AlCl₃ → AlCl₂ + Cl (gas phase) was studied in B2GP-PLYP-D3(BJ)//ωB97X-D3(BJ) (remark: not checked against measurements), where its 0 K bond dissociation energy equals 4.88 eV.